DFT results

rhombohedral Ga3Bi2 (R-3c, rhombohedral) by r2SCAN+rVV10 -> ωp 4.91 eV, vF,rms 8.15 ×10⁵ m/s, figure of merit ρ0λ 18.0 ×10⁻¹⁶ Ω m², plasma frequency along the direction where it is lowest 4.51 eV, plasma frequency along the direction where it is highest 5.62 eV, figure of merit ρλ along the optimal transport axis 14.1 ×10⁻¹⁶ Ω m²
Au2ZrGe (P4/mmm) by r2SCAN -> ωp 3.66 eV, vF,rms 5.51 ×10⁵ m/s, figure of merit ρ0λ 22.7 ×10⁻¹⁶ Ω m², plasma frequency along the direction where it is lowest 3.01 eV, plasma frequency along the direction where it is highest 3.95 eV, figure of merit ρλ along the optimal transport axis 18.7 ×10⁻¹⁶ Ω m²
orthorhombic Sc11Ni4Ga9 (Cmmm, orthorhombic) by r2SCAN -> ωp 2.87 eV, vF,rms 3.34 ×10⁵ m/s, figure of merit ρ0λ 22.2 ×10⁻¹⁶ Ω m², plasma frequency along the direction where it is lowest 1.72 eV, plasma frequency along the direction where it is highest 4.22 eV, figure of merit ρλ along the optimal transport axis 11.4 ×10⁻¹⁶ Ω m²
hexagonal ZrV6Sn6 (P6/mmm, hexagonal) by r2SCAN -> ωp 2.21 eV, vF,rms 2.86 ×10⁵ m/s, figure of merit ρ0λ 31.5 ×10⁻¹⁶ Ω m², plasma frequency along the direction where it is lowest 2.17 eV, plasma frequency along the direction where it is highest 2.28 eV, figure of merit ρλ along the optimal transport axis 31.2 ×10⁻¹⁶ Ω m²
tetragonal Pd9AgSb2 (P4/mmm, tetragonal) by r2SCAN -> ωp 2.85 eV, vF,rms 3.12 ×10⁵ m/s, figure of merit ρ0λ 22.1 ×10⁻¹⁶ Ω m², plasma frequency along the direction where it is lowest 2.58 eV, plasma frequency along the direction where it is highest 2.97 eV, figure of merit ρλ along the optimal transport axis 21.5 ×10⁻¹⁶ Ω m²
CaNi12B6 (R-3m) by r2SCAN -> ωp 3.25 eV, vF,rms 3.00 ×10⁵ m/s, figure of merit ρ0λ 14.5 ×10⁻¹⁶ Ω m², plasma frequency along the direction where it is lowest 3.24 eV, plasma frequency along the direction where it is highest 3.28 eV, figure of merit ρλ along the optimal transport axis 14.1 ×10⁻¹⁶ Ω m²
monoclinic La4Bi3Sb (P2/c, monoclinic) by r2SCAN+rVV10 -> ωp 0.98 eV, vF,rms 4.10 ×10⁵ m/s, figure of merit ρ0λ 220 ×10⁻¹⁶ Ω m², plasma frequency along the direction where it is lowest 0.96 eV, plasma frequency along the direction where it is highest 1.03 eV, figure of merit ρλ along the optimal transport axis 203 ×10⁻¹⁶ Ω m²
tetragonal Mo2Pt (I4_1/amd, tetragonal) by r2SCAN -> ωp 4.74 eV, vF,rms 3.79 ×10⁵ m/s, figure of merit ρ0λ 9.02 ×10⁻¹⁶ Ω m², plasma frequency along the direction where it is lowest 3.64 eV, plasma frequency along the direction where it is highest 5.20 eV, figure of merit ρλ along the optimal transport axis 7.64 ×10⁻¹⁶ Ω m²
NbCoB (Pnma) by r2SCAN -> ωp 3.35 eV, vF,rms 2.64 ×10⁵ m/s, figure of merit ρ0λ 12.5 ×10⁻¹⁶ Ω m², plasma frequency along the direction where it is lowest 3.07 eV, plasma frequency along the direction where it is highest 3.68 eV, figure of merit ρλ along the optimal transport axis 10.9 ×10⁻¹⁶ Ω m²
tetragonal Ca4LaZn5 (P4/mmm, tetragonal) by r2SCAN -> ωp 4.57 eV, vF,rms 5.35 ×10⁵ m/s, figure of merit ρ0λ 13.7 ×10⁻¹⁶ Ω m², plasma frequency along the direction where it is lowest 4.00 eV, plasma frequency along the direction where it is highest 4.83 eV, figure of merit ρλ along the optimal transport axis 12.2 ×10⁻¹⁶ Ω m²
IrAuZn2 (P4/mmm) by r2SCAN -> ωp 4.96 eV, vF,rms 7.70 ×10⁵ m/s, figure of merit ρ0λ 17.3 ×10⁻¹⁶ Ω m², plasma frequency along the direction where it is lowest 4.42 eV, plasma frequency along the direction where it is highest 5.88 eV, figure of merit ρλ along the optimal transport axis 12.0 ×10⁻¹⁶ Ω m²
Ca2Zn2Sn (Immm) by r2SCAN -> ωp 4.26 eV, vF,rms 6.71 ×10⁵ m/s, figure of merit ρ0λ 19.8 ×10⁻¹⁶ Ω m², plasma frequency along the direction where it is lowest 3.35 eV, plasma frequency along the direction where it is highest 5.23 eV, figure of merit ρλ along the optimal transport axis 14.8 ×10⁻¹⁶ Ω m²